According to MACE-MPA-0 (machine-learned potential), monoclinic MgCa5Se6 (#8) has a VRH shear modulus G of 5.76 GPa, an E_Hill of 16.29 GPa, a maximum zone-centre phonon frequency ω_max of the modelled cell of 230.6 1/cm, a mixing energy relative to MgSe and CaSe in the F-43m structure of 13.74 meV/atom, an isotropic Poisson ratio (VRH) of 0.413 and a speed of sound (longitudinal, polycrystalline) of 3.738 km s⁻¹.
At the PET-OMAD-S (machine-learned potential) level, orthorhombic Al2GaSb3 (#21) shows a VRH shear modulus G of 28.50 GPa, an E_Hill of 71.26 GPa, an isotropic Poisson ratio (VRH) of 0.250, a HV (empirical estimate) of 4.304 GPa, a speed of sound (longitudinal, polycrystalline) of 4.276 km s⁻¹ and a vt (polycrystal) of 2.469 km s⁻¹.
At the GGA-PBEsol level, PtSO4 (I-4) shows a VRH shear modulus G of 45.59 GPa, an E_Hill of 110.7 GPa, a single-crystal elastic constant C11 of 270.6 GPa, a single-crystal elastic constant C12 of -49.95 GPa and a single-crystal elastic constant C13 of 35.78 GPa.
At the PET-MAD-S 1.6 (machine-learned potential) level, tetragonal Al2S2Te (#109) shows a VRH shear modulus G of 23.81 GPa, an E_Hill of 57.19 GPa, a single-crystal elastic constant C11 of 72.98 GPa, a single-crystal elastic constant C12 of 11.30 GPa, a single-crystal elastic constant C13 of 15.73 GPa and a single-crystal elastic constant C33 of 56.54 GPa.
According to PET-OMAD-S (machine-learned potential), tetragonal TaCaGe (#129) has a VRH shear modulus G of 37.86 GPa, an E_Hill of 96.59 GPa, a single-crystal elastic constant C11 of 121.5 GPa, a single-crystal elastic constant C12 of 92.63 GPa, a single-crystal elastic constant C13 of 34.21 GPa and a single-crystal elastic constant C33 of 102.2 GPa.
At the BEEF-vdW level, BaSr2Ca3As6 (R32) shows a VRH shear modulus G of 24.19 GPa, an E_Hill of 59.98 GPa, a maximum zone-centre phonon frequency ω_max of the modelled cell of 212.4 1/cm, a mixing energy relative to BaCaAs2 and SrCaAs2 in the P-6m2 structure of 5.621 meV/atom, an isotropic Poisson ratio (VRH) of 0.240 and a speed of sound (longitudinal, polycrystalline) of 4.209 km s⁻¹.
According to PET-OMat-S (machine-learned potential), tetragonal SnCd4Se5 (#139) has a VRH shear modulus G of 27.03 GPa, an E_Hill of 69.65 GPa, a single-crystal elastic constant C11 of 87.70 GPa, a single-crystal elastic constant C12 of 41.52 GPa, a single-crystal elastic constant C13 of 33.72 GPa and a single-crystal elastic constant C33 of 100.7 GPa.
At the PET-OMat-S (machine-learned potential) level, Au6MgAl (Fm-3m) shows a VRH shear modulus G of 15.65 GPa, an E_Hill of 45.03 GPa, a single-crystal elastic constant C11 of 135.5 GPa, a single-crystal elastic constant C12 of 115.3 GPa, a single-crystal elastic constant C44 of 21.04 GPa and an isotropic Poisson ratio (VRH) of 0.439.
According to PET-OMat-S+D3(BJ) (machine-learned potential), Li2ZnSiS4 (Pmn21) has a VRH shear modulus G of 19.89 GPa, an E_Hill of 52.80 GPa, an isotropic Poisson ratio (VRH) of 0.328, a speed of sound (longitudinal, polycrystalline) of 5.444 km s⁻¹, a vt (polycrystal) of 2.757 km s⁻¹ and a Debye characteristic temperature from elastic data of 346.7 K.
According to CHGNet 0.3.0 (machine-learned potential), rhombohedral PtFeO3 (#148) (remark: not the ground state) has a VRH shear modulus G of 49.36 GPa, an E_Hill of 134.3 GPa, an isotropic Poisson ratio (VRH) of 0.360, a speed of sound (longitudinal, polycrystalline) of 5.085 km s⁻¹, a vt (polycrystal) of 2.375 km s⁻¹ and a Debye characteristic temperature from elastic data of 354.3 K.
At the PET-OMAD-S (machine-learned potential) level, KTaO3 (R-3) shows a VRH shear modulus G of 32.37 GPa, an E_Hill of 84.85 GPa, an E − E(Pm-3m) of 48.71 meV/atom, an isotropic Poisson ratio (VRH) of 0.311, a speed of sound (longitudinal, polycrystalline) of 4.470 km s⁻¹ and a vt (polycrystal) of 2.343 km s⁻¹. When KTaO3 (Pm-3m) is measured, the shear modulus is 124 GPa, the Young's modulus is 316 GPa and the Poisson's ratio is 0.27.
At the PET-OMAD-S (machine-learned potential) level, Mg2ZrO4 (Imma) shows a VRH shear modulus G of 67.06 GPa, an E_Hill of 173.2 GPa, an isotropic Poisson ratio (VRH) of 0.291, a speed of sound (longitudinal, polycrystalline) of 7.460 km s⁻¹, a vt (polycrystal) of 4.047 km s⁻¹ and a Debye characteristic temperature from elastic data of 590.3 K.